Calculated properties

compound	symmetry	theory	product of resistivity and electron mean free path along the least favourable axis [×10⁻¹⁶ Ω m²]
Ru3SiY2	R-3m, no. 166	r2SCAN	25.1